Simulation summary

1. SnHgCu2SeTe3 (Ama2): DFT-PBEsol formation energy -0.14 eV/atom